Computed values

crystal	system	theory	remark	result
amorphous InGaZnO_x (In/Ga/Zn molar ratio 2/3/1)	O atom (bonded to 2 In and 1 Ga; 3.70 Å from the defect) at an O vacancy with one H 2.5 Å away (charge -1; as H on metal; the missing O was bonded to 2 Ga and 1 Zn; the metals nearest to the vacant site are Ga at 1.4 Å, Zn at 1.6 Å, Ga at 2.9 Å, Ga at 3.4 Å and Zn at 3.4 Å)	HSE06 on r2SCAN geometries	such values missed their lab check; a learned potential made the glass; metals trap two of the electrons, and in HSE06 such forms are almost never as stable as charge +1	quadrupole coupling C_Q of ¹⁷O 5.42 MHz
amorphous ternary oxide containing gallium and zinc in a mole ratio of 2 to 1	O atom (bonded to 2 Ga and 1 Zn; 3.30 Å from the defect) at an O vacancy (charge 0; the missing O was bonded to 2 Ga and 2 Zn; nearest metals Zn at 2.1 Å, Ga at 2.2 Å, Ga at 2.2 Å, Zn at 2.3 Å and Ga at 3.5 Å)	LAK on r2SCAN geometries	such values missed their lab check; a learned potential made the glass	quadrupole coupling C_Q of ¹⁷O 4.52 MHz
amorphous In-Ga-Zn oxide (In:Ga:Zn = 1:4:1)	O atom (bonded to 1 In, 2 Ga and 1 Zn at 1.90 to 2.39 Å), defect-free, quenched sample 8	LAK on r2SCAN geometries	such values missed their lab check; a learned potential made the glass	quadrupole coupling C_Q of ¹⁷O -3.73 MHz
amorphous ternary oxide containing indium and gallium in a mole ratio of 2 to 1	O atom (bonded to 3 In and 1 Ga; 2.75 Å from the defect) at an O vacancy (charge +2; the missing O was bonded to 4 In; nearest metals In at 2.3 Å, In at 2.4 Å, In at 2.5 Å, In at 2.8 Å and In at 3.0 Å)	LAK on r2SCAN geometries	such values missed their lab check; a learned potential made the glass	quadrupole coupling C_Q of ¹⁷O -2.67 MHz
amorphous ternary oxide containing gallium and zinc in a mole ratio of 5 to 1	O atom (neighbours Ga at 1.81 Å (which has 4 O), Ga at 1.83 Å (4 O), Zn at 2.08 Å (5 O); 2.68 Å from the defect) at an O vacancy (charge 0; the missing O was bonded to 3 Ga; nearest metals Ga at 1.6 Å, Ga at 1.7 Å, Ga at 2.3 Å, Ga at 3.2 Å and Ga at 3.3 Å)	DFT (r2SCAN)	such values missed their lab check; a learned potential made the glass; includes a lasting rearrangement of the glass; the sign means little, as η is near 1	quadrupole coupling C_Q of ¹⁷O 4.36 MHz; field-gradient asymmetry η 0.93
amorphous ternary oxide containing gallium and zinc in a mole ratio of 1 to 1	O atom (bonded to 3 Ga; to 2 Ga without the defect; 2.78 Å from the defect) at an O vacancy holding one H (charge -1; as H on metal; the missing O was bonded to 2 Ga and 1 Zn; nearest metals Zn at 1.7 Å, Ga at 1.7 Å, Ga at 2.1 Å, Zn at 3.4 Å and Ga at 3.5 Å)	LAK on r2SCAN geometries	such values missed their lab check; a learned potential made the glass; metals trap two of the electrons	quadrupole coupling C_Q of ¹⁷O 5.41 MHz
amorphous ternary oxide containing indium and gallium in a mole ratio of 1 to 5	O atom (bonded to 1 In and 2 Ga; 3.97 Å from the defect) at an O vacancy (charge +2; the missing O was bonded to 3 Ga; nearest metals Ga at 1.9 Å, Ga at 2.2 Å, Ga at 2.8 Å, Ga at 3.0 Å and Ga at 3.3 Å)	HSE06 on r2SCAN geometries	such values missed their lab check; a learned potential made the glass; includes a lasting rearrangement of the glass	quadrupole coupling C_Q of ¹⁷O 5.52 MHz
amorphous Ga2O3	O atom (bonded to 3 Ga at 1.80 to 2.06 Å), defect-free, quenched sample 7	r2SCAN with semicore states	such values missed their lab check; a learned potential made the glass	quadrupole coupling C_Q of ¹⁷O 5.33 MHz